{"formula": "diamond cubic Si", "sg": "Fd3̄m", "case": "point defect Nbᵢ, charge 0, spin 1/2, about C3v symmetry, nucleus: Si with 4 Si at 2.35 to 2.48 Å and 1 Nb at 2.74 Å, 2.74 Å from the atom with the most spin, mean of 3 alike", "xc": "HSE", "remark": "sensitive to the k-mesh; the isotropic part lacks core polarization", "weakest principal silicon-29 hyperfine coupling [MHz]": 1.28, "intermediate-magnitude principal value of the ²⁹Si hyperfine tensor [MHz]": 1.70, "largest-magnitude principal value of the ²⁹Si hyperfine tensor [MHz]": -27.0}
{"formula": "4H-SiC", "sg": "P63mc", "case": "B on C's site next to interstitial O, 4H polytype, charge 0, spin 1/2, on the hexagonal site of C, about Cs symmetry, nucleus: Si with 3 C at 1.87 to 1.89 Å and 1 B at 1.89 Å, 1.89 Å from the atom with the most spin, mean of 2 alike", "xc": "HSE", "remark": "this charge is never the stable one; the isotropic part lacks core polarization", "weakest principal silicon-29 hyperfine coupling [MHz]": 17.9, "intermediate-magnitude principal value of the ²⁹Si hyperfine tensor [MHz]": 19.4, "largest-magnitude principal value of the ²⁹Si hyperfine tensor [MHz]": 22.0}
{"formula": "β-Si₃N₄", "case": "point defect N_{Si}, charge -2, spin 1/2, about C1 symmetry, nucleus: Si with 4 N at 1.73 to 1.78 Å, 2.76 Å from the atom with the most spin", "xc": "HSE", "remark": "the isotropic part lacks core polarization", "weakest principal silicon-29 hyperfine coupling [MHz]": -11.8, "intermediate-magnitude principal value of the ²⁹Si hyperfine tensor [MHz]": -12.7, "largest-magnitude principal value of the ²⁹Si hyperfine tensor [MHz]": -18.1}